[DFT-PBE] LaLuS8Ta2 in Cm, monoclinic: average nearest-neighbor distance at the 5-coordinate Lu site = 2.684 Å
[DFT-PBE] La2LuO6Y in Pm, monoclinic: average nearest-neighbor distance at the 5-coordinate Lu site = 2.260 Å